Simulation summary

crystal & space group & case & theory & E$_{vac}$ − E$_{VBM}$ [eV] \\
\hline
MgZn$_2$SSe$_2$ & Imm2, #44 & (100) surface plane, 9.9 Å film & hybrid DFT (HSE06) & 6.5 \\
Cd3O2Cl2 & P21/c & (001) surface, 8.9 Å film & r2SCAN+D4 & 6.7 \\
MgAs$_2$O$_6$ & P$\bar{3}$1m, #162 & (11$\bar{2}$0) surface plane, 7.2 Å film & DFT-PBEsol & 7.6 \\
Sr3P2 & P-3m1 & (10-10) surface, 13.2 Å film & hybrid DFT (HSE06) & 3.7 \\
MgZn$_2$Te$_3$ & I$\bar{4}$m2, #119 & (100) surface plane, 8.7 Å film & DFT (r2SCAN) & 5.7 \\
HfZrSnS$_6$ & R3, #146 & sheet, 1 layer & optB88-vdW & 6.9 \\
Ga$_2$GeSe & I$\bar{4}$2d, #122 & (110) surface plane, 10.1 Å film & HISS & 5.4 \\
low-temperature orthorhombic sodium cyanide & Pmmn, #59 & (001) surface plane, 19.4 Å film & DFT-PBEsol & 7.1 \\
Si$_2$CGe & Fmm2, #42 & (110) surface plane, 6.5 Å film & TASK & 4.8 \\
LaO3 & Cmcm & (001) surface, 8.3 Å film & rMS-RPBEl & 4.1 \\
KGdPdO$_3$ & C2/m, #12 & (100) surface plane, 18.8 Å film & DFT-PBEsol & 3.2 \\
Zr$_2$BiO$_2$ & I4/mmm, #139 & (101) surface plane, 7.1 Å film & DFT (r2SCAN) & 2.6 \\
Sb$_6$S$_2$Te$_7$ & C2/m, #12 & (100) surface plane, 8.3 Å film & GAM & 4.7 \\
InGa$_3$P$_3$Sb & P3m1, #156 & (11$\bar{2}$0) surface plane, 10.1 Å film & HISS+SOC & 5.3 \\
In$_2$Te & P$\bar{3}$m1, #164 & (0001) surface plane, 5.5 Å film & MGGAC & 4.9 \\
CsNaHgF$_6$ & P312, #149 & (11$\bar{2}$0) surface plane, 5.9 Å film & DFT-PBEsol & 7.6 \\
MgHgBeS$_3$ & P3m1, #156 & (11$\bar{2}$0) surface plane, 5.8 Å film & DFT-PBEsol & 5.9 \\
AlNbO4 & C2/c & (110) surface, 8.6 Å film & DFT-PBEsol & 6.3 \\
BaGeAs$_2$ & I$\bar{4}$2d, #122 & (110) surface plane, 7.9 Å film & DFT (r2SCAN) & 4.1 \\
BiSF & P6$_3$mc, #186 & (11$\bar{2}$0) surface plane, 6.0 Å film & hybrid DFT (HSE06) & 6.4 \\
silver aluminium sulfide (AgAlS$_2$) & Pna2$_1$, #33 & (010) surface plane, 7.9 Å film & DFT-PBEsol & 6.1 \\
lanthanum sesquisulfide (La$_2$S$_3$) & C2/m, #12 & (010) surface plane, 6.3 Å film & DFT (r2SCAN) & 5.0 \\
CaYSe$_2$F & P4/nmm, #129 & (100) surface plane, 4.0 Å film & hybrid DFT (HSE06) & 5.8 \\
In$_2$VO$_5$ & Cmcm, #63 & (001) surface plane, 15.4 Å film & hybrid DFT (HSE06) & 6.8 \\